Simulation summary

1. AlGaAs2 [Pmn21]: GFN1-xTB (tight binding) G_VRH 29.60 GPa, Young's modulus E in the Hill approximation 76.50 GPa
2. ordered Ta0.5Nb0.5O2 [#65]: PET-OMat-S (machine-learned potential) G_VRH 95.00 GPa, Young's modulus E in the Hill approximation 250.7 GPa, Voigt-Reuss-Hill Poisson ratio ν_VRH 0.320, v_L (polycrystal) 6.827 km/s, isotropic aggregate V_S 3.516 km/s, θ_D from elastic constants 509.6 K
3. ScSi2TaO8 [#119]: MACE-MPA-0+D3(BJ) (machine-learned potential) G_VRH 98.73 GPa, Young's modulus E in the Hill approximation 256.8 GPa, elastic stiffness coefficient c11 386.0 GPa, elastic stiffness coefficient c12 83.46 GPa, elastic stiffness coefficient c13 137.3 GPa, elastic stiffness coefficient c33 465.8 GPa
4. wurtzite AlAs: DFT (LDA) G_VRH 41.56 GPa, Young's modulus E in the Hill approximation 105.1 GPa, elastic stiffness coefficient c11 135.8 GPa, elastic stiffness coefficient c12 50.35 GPa, elastic stiffness coefficient c13 35.87 GPa; vs experiment: AlAs (F-43m): shear modulus = 44 GPa, Young's modulus = 116 GPa
5. Bi4As [#139]: DFT-PBE G_VRH 14.42 GPa, Young's modulus E in the Hill approximation 36.17 GPa, elastic stiffness coefficient c11 38.94 GPa, elastic stiffness coefficient c12 14.09 GPa, elastic stiffness coefficient c13 17.86 GPa, elastic stiffness coefficient c33 44.65 GPa
6. MnFe2Co2Ni7 [#115]: MEAM (force field) G_VRH 85.45 GPa, Young's modulus E in the Hill approximation 222.7 GPa, elastic stiffness coefficient c11 271.1 GPa, elastic stiffness coefficient c12 147.2 GPa, elastic stiffness coefficient c13 145.7 GPa, elastic stiffness coefficient c33 273.7 GPa
7. VTaGe4 [#26]: PET-OMat-S (machine-learned potential) G_VRH 81.66 GPa, Young's modulus E in the Hill approximation 204.5 GPa, Voigt-Reuss-Hill Poisson ratio ν_VRH 0.252, v_L (polycrystal) 5.287 km/s, isotropic aggregate V_S 3.044 km/s, θ_D from elastic constants 396.1 K
8. ordered GaAs0.5Sb0.5 [#115], lattice fixed to that of In2AsSb: DFT-PBEsol (remark: doubtful) G_VRH 24.65 GPa, Young's modulus E in the Hill approximation 51.22 GPa, elastic stiffness coefficient c11 53.38 GPa, elastic stiffness coefficient c12 -2.24 GPa, elastic stiffness coefficient c13 3.95 GPa, elastic stiffness coefficient c33 48.65 GPa
9. ordered GaP0.25As0.5Sb0.25 [#38]: GFN1-xTB (tight binding) G_VRH 28.82 GPa, Young's modulus E in the Hill approximation 74.35 GPa, Voigt-Reuss-Hill Poisson ratio ν_VRH 0.290, empirical-model Hv 4.353 GPa, v_L (polycrystal) 4.474 km/s, isotropic aggregate V_S 2.434 km/s
10. cubic ZrO2: DFT-PBE G_VRH 102.8 GPa, Young's modulus E in the Hill approximation 269.4 GPa, elastic stiffness coefficient c11 519.9 GPa, elastic stiffness coefficient c12 93.88 GPa, elastic stiffness coefficient c44 60.17 GPa; vs experiment: Young's modulus = 210 GPa (cubic), C11 = 410 GPa (cubic, single crystal), C12 = 110 GPa (cubic, single crystal), C44 = 60 GPa (cubic, single crystal); ZrO2 (phase not stated): shear modulus = 95 GPa (ceramic, 298 K, dense, CaO-stabilised)
11. Mn2AlSb [#4]: PET-OMat-S (machine-learned potential) G_VRH 42.01 GPa, Young's modulus E in the Hill approximation 111.7 GPa, Voigt-Reuss-Hill Poisson ratio ν_VRH 0.330, v_L (polycrystal) 4.901 km/s, isotropic aggregate V_S 2.471 km/s, θ_D from elastic constants 330.1 K
12. Co2CO [#187]: SevenNet-0 (machine-learned potential) G_VRH 34.73 GPa, Young's modulus E in the Hill approximation 100.7 GPa, elastic stiffness coefficient c11 510.5 GPa, elastic stiffness coefficient c12 426.8 GPa, elastic stiffness coefficient c13 236.3 GPa, elastic stiffness coefficient c33 349.4 GPa